{"formula": "HgTe", "sg": "F-43m", "xc": "r2SCAN", "remark": "doubtful", "lattice thermal conductivity (κxx + κyy + κzz)/3 at room temperature [W/m-K]": 1.408, "mean phonon thermal conductivity κph at room temperature, excluding phonon-isotope scattering [W/m-K]": 1.411, "lab value": "thermal conductivity 2 W/(m K) (298 K, undoped)"}
{"formula": "ordered Ge0.5Si0.5C", "sg": "P-4m2, tetragonal", "case": "-1.2% biaxial strain in the (001) plane", "xc": "PET-OMAD-S (machine-learned potential)", "lattice thermal conductivity (κxx + κyy + κzz)/3 at room temperature [W/m-K]": 215.7, "in-plane (⊥ c) lattice thermal conductivity at room temperature [W/m-K]": 230.1, "κL,c(300 K) [W/m-K]": 186.8, "mean phonon thermal conductivity κph at room temperature, excluding phonon-isotope scattering [W/m-K]": 360.0}